First-principles data

Within r²SCAN with HSE06 band edges, the H interstitial in ordered Hg0.5Zn0.5S (P-4m2) (at the chemical potential limit most favorable to the defect) is found to have a defect formation energy E^f for a mid-gap Fermi level of 0.94 eV.
The (110) surface of CsCeSiS4 (Pnma) (ending in S (out of 3 S) over Cs, 2 S (out of 3 S), Si, CeS, CeS, Si and 3 S, from the bulk band edges) was studied in r²SCAN+rVV10, where its VBM depth below vacuum equals 4.05 eV.